crystal, space group, system, theory, remark, result
cubic Ni3Al (trinickel aluminide), Pm-3m, He trapped at a vacancy of Al, r2SCAN+rVV10 on rescaled r2SCAN geometries, "not checked against measurements; run without spin, though r2SCAN would give the crystal moments", log10 of the vacancies per host atom needed to trap half of the He (100 °C) -37.3; log10 of the vacancies per host atom needed to trap half of the He (400 °C) -20.7; log10 of the vacancies per host atom needed to trap half of the He (800 °C) -13.0
alpha-aluminium oxide, -, "rhenium-on-aluminum substitution, charge +1, spin 3/2, about C3 symmetry, nucleus: Al with 6 O at 1.84 to 1.99 Å, 3.56 Å from the atom with the most spin, mean of 3 alike", DFT-HSE06, -, quadrupole coupling eQVzz/h of ²⁷Al 2.80 MHz; field-gradient asymmetry η 0.69; net spin on the atom (in its Voronoi cell) 0.005 electrons; net s spin on the atom (in its PAW sphere) 0.001 electrons; net p spin on the atom (in its PAW sphere) 0.002 electrons; net d spin on the atom (in its PAW sphere) 0.001 electrons
gas-phase dissociative electron attachment e⁻ + SeMe(OtBu) → Se(OtBu) + CH3⁻, -, -, PBE0-D3(BJ)//ωB97X-D3(BJ), not checked against measurements, thermochemical threshold energy at 0 K 2.55 eV
wurtzite BeO, P63mc, "F migration by the vacancy mechanism, path: the lowest for long-range travel within one plane, on O's site, paired with a vacancy of O, charge +1", DFT-PBEsol, a rival form or path lies close; not checked against measurements, lowest principal value of the saddle's elastic dipole less the ground state's orientation average (positive if it expands the crystal) 1.7 eV; middle principal value of the saddle's elastic dipole less the ground state's orientation average (positive if it expands the crystal) 2.9 eV; highest principal value of the saddle's elastic dipole less the ground state's orientation average (positive if it expands the crystal) 10.9 eV
near-interface O interstitial in the m-HfO2(001)/a-SiO2 stack, -, "5.5 Å into the amorphous SiO2 from interface 1, bonded to 1 O at charge +2, bonded to 2 Si at charge -2, Fermi level at the VBM of monoclinic HfO2, against O2 molecules", HISS, one site in one model; its depth differs with its charge; not checked against measurements, formation energy (charge +1) -1.00 eV
a Ge dangling bond (backed by two Ge and one O) near the interface of Al2O3 on Ge(001), -, "0.3 Å into the Ge from interface 2, the lower (001) face of Ge against Al2O3, total charge 0, reaction: Ge• + H2 → Ge-H + H", r2SCAN+rVV10, one path at one site in one model; an end point may not be fully relaxed; not checked against measurements, reaction energy from separated reactants to separated products 1.72 eV
dissociation of adsorbed HCOOH into adsorbed HCOO and H on the Ir(211) surface precovered with 1.6 MeCp ligands per nm², -, 1.82 nm² cell, harmonic transition-state theory on rev-vdW-DF2, this method missed its lab check on clean surfaces' barriers; any barrier to entering the layer is left out, "log10 of the reaction probability per collision from the gas (300 °C, if the layer doesn't block it) 0.0"
"indium gallium oxide (amorphous, 2 In per 1 Ga)", -, metal atom (of those within 4 Å) whose 1s level changes most at interstitial H (charge +1), HSE06 on r2SCAN geometries, such values missed their lab check; a learned potential made the glass; some sites include a lasting rearrangement of the glass, size of the quadrupole coupling C_Q of ⁷¹Ga (mean over 14 sites where that is Ga) 21.8 MHz; size of the quadrupole coupling C_Q of ⁷¹Ga (lowest of 14 sites where that is Ga) 15.2 MHz; size of the quadrupole coupling C_Q of ⁷¹Ga (highest of 14 sites where that is Ga) 27.8 MHz; scatter (1σ) of the size of the quadrupole coupling C_Q of ⁷¹Ga (over 14 sites where that is Ga) 4.0 MHz; size of the quadrupole coupling C_Q of ⁷¹Ga (mean over the 7 sites where it's bonded to 4 O) 19.7 MHz; size of the quadrupole coupling C_Q of ⁷¹Ga (mean over the 4 sites where it's bonded to 5 O) 23.3 MHz
monoclinic hafnium dioxide, -, "hydrogen–yttrium complex (H_{i}–Y_{Hf}), net spin 1 μB at charge -1 and 0 μB at charge -2, in a metastable form at charge -1", DFT-r2SCAN, one charge is never the lowest (negative U); the pair isn't bound at some charges; such energies were too low in their lab check, vertical emission energy if radiative (electron capture at charge -1) 0.52 eV; vertical photoionization energy (electron release from charge -2) 3.97 eV
"MoTe2 (2H polytype, P63/mmc) containing 4.1×10²⁰ Re atoms per cm³ on 3.12% of its Mo lattice sites", -, "bulk layered crystal, periodic array of neutral dopants, at the undoped r2SCAN+rVV10 lattice, site symmetry mm2, no spin-orbit coupling", LAK on r2SCAN+rVV10 geometries, "not checked against measurements; another form is close in energy, and other methods may prefer it; other states lie between the host-like edges", theoretical gap between the doped cell's filled and empty bands (at the sampled k-points) 0.466 eV
pristine copper (100) substrate, -, "O atom (in C6H5CoO; bonded to C, and to Cu of the surface) of the adsorbed product of the step CoCp(CO)2 → Co(C5H5)(CO)* + CO*, coverage 0.99 per nm²", RPBE ΔSCF on r2SCAN+rVV10 geometries, "its lab check passed, but had no case like this; the product may have lower forms", "core-level O 1s binding energy (from the Fermi level, calibrated to one measured line) 531.43 eV"
rhombohedral ZnInGaO4 (IGZO), R3m, "hafnium-on-gallium substitution, ordered model, charge +1, no free-carrier scattering, 1e20 defects/cm³", HSE06 (partly with r2SCAN force constants) + T-matrix and Boltzmann transport, "the same calculation in r2SCAN missed its lab check on dopants that give free carriers; the real, disordered material conducts heat much less well", mean phonon-defect scattering rate from the mass change alone (1.5 THz) 1.7 ns⁻¹
zinc-blende Si0.5Ge0.5, -, "vacancy–phosphorus complex (V_{Ge}–P_{Ge}), an ordered alloy, net spin 1 μB at charge 0 and 0 μB at charge -1", DFT-HSE06, the same atoms are lower as another defect; it has rearranged away from the named sites, mass-weighted displacement ΔQ between the charge states (0/-1) 6.77 amu^½ Å; largest displacement of an atom between the charge states (0/-1) 0.68 Å
non-crystalline In–Ga–Zn oxide with [In]:[Ga]:[Zn] = 1:3:2, -, "O atom (bonded to 3 Ga and 1 Zn; 3.63 Å from the defect) at interstitial H (charge +1; as a hydroxyl; nearest metals Zn at 2.3 Å, In at 2.6 Å, Ga at 2.8 Å, Zn at 2.9 Å and Ga at 2.9 Å)", LAK on r2SCAN geometries, such values missed their lab check; a learned potential made the glass; includes a lasting rearrangement of the glass, quadrupole coupling C_Q of ¹⁷O -3.62 MHz
c-indium sesquioxide, -, "oxygen–hydrogen complex (O_{i}–H_{i}), net spin 1 μB at charge +2 and 0 μB at charge +1, in a metastable form at charge +2", DFT-HSE06, "the pair isn't bound at some charges; the host also self-traps holes; from an extrapolated curve; such barriers missed their lab check, and real ones can be far lower", classical capture barrier from the configuration-coordinate curves (hole capture at charge +1) 0.25 eV; Marcus capture barrier (hole capture at charge +1) 0.25 eV
H interstitial in amorphous In-Ga-Mg-O (In:Ga:Mg = 1:1:1), -, 154-atom sample no. 4, DD-PBE0, "a learned potential made the glass; the activation energy is too high, to judge by measurements on In-Ga-Zn oxides", long-range migration barrier from the deepest site (charge +1) 1.44 eV
intermediate of the gas-phase ligand exchange Hf(N(CH3)2)4 + Al(CH3)2Cl → Hf(N(CH3)2)3Cl + Al(N(CH3)2)(CH3)2, -, "singlet, with both the old and the new bonds", PW6B95-D3(BJ)//ωB97X-D3(BJ), not checked against measurements, enthalpy at 298 K relative to the separated reactants -169.7 kJ/mol
non-crystalline In–Ga–Zn oxide with [In]:[Ga]:[Zn] = 4:1:1, -, "O atom (bonded to 1 In, 1 Ga and 1 Zn; to 2 In, 1 Ga and 1 Zn without the defect; 1.79 Å from the defect) at an O vacancy (charge +2; the missing O was bonded to 3 In and 1 Ga; nearest metals Ga at 2.3 Å, In at 2.6 Å, In at 2.6 Å, In at 2.6 Å and Zn at 2.7 Å)", DFT-r2SCAN, such values missed their lab check; a learned potential made the glass, quadrupole coupling C_Q of ¹⁷O -3.37 MHz; field-gradient asymmetry η 0.55
gas-phase ligand exchange Zr(N(CH3)2)4 + Zn(C2H5)2 → Zr(N(CH3)2)3(C2H5) + Zn(N(CH3)2)(C2H5), -, -, ωB97X-D3(BJ), -, Zr-N distance (reacting bond in the first reactant) 2.05 Å; Zr-N Mayer bond order (reacting bond in the first reactant) 0.90; Hirshfeld charge on the Zr in the first reactant 0.67 e; Zn-C distance (reacting bond in the second reactant) 1.96 Å; Zn-C Mayer bond order (reacting bond in the second reactant) 0.97; Hirshfeld charge on the Zn in the second reactant 0.48 e
4H-SiC(11-20) + 11.2 HF/nm² (adsorbed on the bare surface), -, "reaction HF(g) → HF(surface, split or whole), 1.07 nm² cell", RPBE//r2SCAN+rVV10, "r2SCAN+rVV10 missed its lab check on metals; a rebuilt layer, which a real surface needn't reach", mean reaction energy (from zero up to this coverage) -2.60 eV; mean reaction energy (from 7.5 per nm² up to this coverage) -1.00 eV
Si–O bond-breaking step in the wet etching of SiO2 (modeled by the Si(OH)2F-OSiH3 cluster) by aqueous HF with H3PO4, -, "3 further explicit waters, etchant at 1 mol/L, its parts already together, associative path", ωB97M-V/C-PCM//B3LYP-D4, this method missed its lab check, Gibbs energy of the product complex relative to the separated reactants (25 °C) 25.4 kJ/mol
AlI–Cl bond-breaking step AlClI* → AlI* + Cl* on Al-terminated D023-ZrAl3(110), -, -, optB88-vdW//rev-vdW-DF2, the same calculation in rev-vdW-DF2 missed its lab check, activation barrier from the adsorbed reactant 0.31 eV
reaction Mo((CH3)3CN)2(N(CH3)2)2(g) + 2 SiH3CH3(g) → MoSi2(s) + 2 (CH3)3CNH2(g) + 2 CH3NCH2(g) + C2H4(g) + 3 H2(g), -, -, r2SCAN+rVV10//rev-vdW-DF2, "this method missed its lab check, putting depositions too far uphill", electronic reaction energy 1.10 eV; reaction free energy with each gas at 1 bar (200 °C) -2.18 eV; reaction free energy with each gas at 1 bar (300 °C) -2.81 eV; reaction free energy with each gas at 1 bar (400 °C) -3.45 eV
non-crystalline In–Ga–Zn oxide with [In]:[Ga]:[Zn] = 2:1:3, -, "Zn atom (bonded to 4 O; 3.32 Å from the defect) at interstitial H (charge +1; as a hydroxyl; nearest metals Zn at 2.3 Å, Ga at 2.5 Å, Ga at 2.6 Å, In at 2.6 Å and In at 2.9 Å)", DFT-r2SCAN, "not checked against measurements; a learned potential made the glass; without the cell's charged background, about 0.2 eV higher per unit of positive charge; with the core hole its sign may differ", initial-state Zn 1s binding-energy shift (relative to its element's mean in the defect-free film) -0.17 eV; initial-state Zn 1s binding-energy shift (relative to the same atom without the defect) 0.00 eV